Computed values

Task: estimate the r2SCAN+rVV10 result for K2SeBr4 (I4/mmm).
Answer: formation energy per atom -1.19 eV/atom

Q: What does DFT-r2SCAN give for Ag4AuZn2 (Pbam)?
A: The formation energy per atom is -0.02 eV/atom.

Q: What does r2SCAN+rVV10 give for BaAgSb2 (P4/nmm)?
A: The formation energy per atom is -0.62 eV/atom.

Task: estimate the DFT-r2SCAN result for Ce5Sn3 (P6_3/mcm).
Answer: formation energy per atom -0.72 eV/atom

Task: estimate the DFT-r2SCAN result for Y2PdIn3 (Pmm2).
Answer: formation energy per atom -0.69 eV/atom

Task: estimate the DFT-r2SCAN result for AlTa6C3S6 (C2/m).
Answer: formation energy per atom -1.03 eV/atom

Q: What does DFT-r2SCAN give for Sc2MnIn (P4/mmm)?
A: The formation energy per atom is -0.33 eV/atom.

Task: estimate the DFT-r2SCAN result for Ca3Mn2Cu2Sb4 (P-3m1).
Answer: formation energy per atom -0.72 eV/atom

Task: estimate the r2SCAN+rVV10 result for Fr2S2 (Immm).
Answer: formation energy per atom -1.07 eV/atom

Q: What does r2SCAN+rVV10 give for Cs2Ca2US6 (C2/m)?
A: The formation energy per atom is -1.84 eV/atom.

Task: estimate the r2SCAN+rVV10 result for Cs2SrUSe4 (P2/m).
Answer: formation energy per atom -1.79 eV/atom

Task: estimate the DFT-r2SCAN result for SrCo6Ga12 (R-3m).
Answer: formation energy per atom -0.17 eV/atom

Q: What does DFT-r2SCAN give for Fr2PdC2 (P-3m1)?
A: The formation energy per atom is 0.00 eV/atom.

Q: What does DFT-r2SCAN give for Ni2Pd4P3 (Amm2)?
A: The formation energy per atom is -0.46 eV/atom.

Task: estimate the r2SCAN+U result for EuAmZrTiO6 (F-43m).
Answer: formation energy per atom -3.44 eV/atom

Task: estimate the r2SCAN+rVV10 result for Tl3TbEr2Te6 (C2/m).
Answer: formation energy per atom -1.23 eV/atom